| Crystal | Symmetry | Case | Functional | Remark | Result |
|---|---|---|---|---|---|
| CrGa2S4 | No. 164 | - | r2SCAN+rVV10 | - | D(E) averaged from about 0.2 eV below to about 0.2 eV above E_F 0.520 states/eV per atom; spin polarization ratio near the Fermi energy 76.84 %; maximum site-projected spin moment 3.497 μ_B |
| dhcp Pd | No. 194 | - | PBEsol | doubtful | total EPC strength λ 0.467 |
| MoW2N6 | No. 21 | under 0.5 GPa | r2SCAN | - | longest Mo–X distance (X = first-shell neighbor) 1.833 Å; volumetric change -0.456 % |
| Ba2La2O2Se2S | No. 12 | - | r2SCAN+D3(BJ)-ATM | doubtful: it includes the strain energy of another functional's geometry | ΔE_f -2.86 eV atom⁻¹ |
| Na2MgSiSe4 | No. 121 | using the Na2CdSiSe4 cell parameters | PBEsol | - | lowest q = 0 optical phonon frequency ν_opt (minus sign if imaginary) 62.18 cm-1; average electronic part of the relative permittivity 5.748; static refractive index n(0) averaged over directions 2.397; birefringence n_∥ − n_⊥ relative to the optic axis 0.154 |
| Sr3AsSb | Pmmn | - | SCAN+rVV10 | - | ΔE_f -1.22 eV atom⁻¹ |
| Li4Zn4As3P | Cm | - | HSE06 | - | frequency of the highest optical mode at Γ in the computed cell 329.0 cm-1; ΔH_mix relative to LiZnAs (P63mc) and LiZnP (P63mc) 3.038 meV/atom |
| YMnCo4 | No. 216 | - | HSE06 | - | ΔE_f -0.19 eV atom⁻¹ |